Calculated properties

1. SrPd₄O₈ (space group R3̄m), +1.5% (0001) biaxial strain: BEEF-vdW (remark: doubtful: the average over energy may be far from the value at the Fermi level itself, and can even change the other way) DOS near E_F (about ±0.4 eV) 0.790 states/eV per atom
2. PuSi2 (space group Cmmm): PBEsol+SOC DOS near E_F (about ±0.4 eV) 1.426 states/eV per atom, maximum local spin moment 4.394 μB, maximum on-site orbital magnetic moment (absolute value) 2.192 μB
3. PbSi₅Ge₆ (space group P3m1): HSE DOS near E_F (about ±0.4 eV) 0.111 states/eV per atom
4. Hf2Ni4ZnGa (space group P312): GGA-PBEsol DOS near E_F (about ±0.4 eV) 0.594 states/eV per atom, E − E(P3̄m1 ordering) 0.028 meV atom⁻¹
5. NbVB₂ (space group Amm2): AM05 DOS near E_F (about ±0.4 eV) 0.302 states/eV per atom
6. Pd₂CuGe (space group Pmmn), using the Pd₂CuSn cell parameters: r²SCAN DOS near E_F (about ±0.4 eV) 0.453 states/eV per atom
7. TaMo₃S₇Te (space group P3m1), [112̄0], [11̄00] shear strain component = +6.75%: HSE06+D3(BJ) DOS near E_F (about ±0.4 eV) 0.172 states/eV per atom
8. Nb₂CoAl₄ (space group Cm), alternating spin-up and spin-down (010) planes: r²SCAN DOS near E_F (about ±0.4 eV) 0.409 states/eV per atom, maximum local spin moment 1.411 μB, ΔE vs. the FM-initialized calculation -9.26 meV per Co atom
9. FeIr₉Cu₂ (space group P4/mmm): GGA-PBEsol DOS near E_F (about ±0.4 eV) 1.319 states/eV per atom, spin polarization P close to the Fermi level 8.59 %
10. Ti₃VN₂ (space group Imma): r²SCAN DOS near E_F (about ±0.4 eV) 0.565 states/eV per atom
11. HfTa3Nb4 (space group P4/mmm): GGA-PBEsol DOS near E_F (about ±0.4 eV) 1.448 states/eV per atom
12. In₆N₂P₃Sb (space group Pm): HSE DOS near E_F (about ±0.4 eV) 0.064 states/eV per atom